{"formula": "clean (100)-oriented TiN surface", "case": "reaction Mo(CO)6 → Mo(CO)5* + CO* at a full inhibitor layer of ethanol (bound by EtOH → C2H5O* + ½ H2; 6.7 per nm²), less one molecule per cell,, in-plane cell area 1.78 nm², pressure of the gas 10 Pa", "xc": "transition-state theory on optB88-vdW//r2SCAN+rVV10", "remark": "not checked against measurements; with estimated vibrations", "Arrhenius activation energy of the reaction from the adsorbed state (250 °C) [eV]": 1.44, "log10 of the rate constant of the reaction from the adsorbed state in s⁻¹ (250 °C)": -3.3, "log10 of the forward rate per site in s⁻¹, ignoring the reverse reaction (250 °C)": -9.8}
{"formula": "clean W(110)", "case": "reaction [C3H2N2]H* + HfCl4 → [C3H2N2]HfCl3* + HCl at a full inhibitor layer of imidazole (bound by imidazole → C3H3N2* + ½ H2; 6.1 per nm²), in-plane cell area 1.48 nm², pressure of the gas 10 Pa", "xc": "transition-state theory on rev-vdW-DF2//r2SCAN+rVV10", "remark": "not checked against measurements; with estimated vibrations", "Arrhenius activation energy of the reaction from the adsorbed state (250 °C) [eV]": 2.10, "log10 of the rate constant of the reaction from the adsorbed state in s⁻¹ (250 °C)": -7.1, "log10 of the reverse rate constant in s⁻¹ (250 °C)": 10.7, "log10 of the reaction probability per collision (250 °C)": -17.3}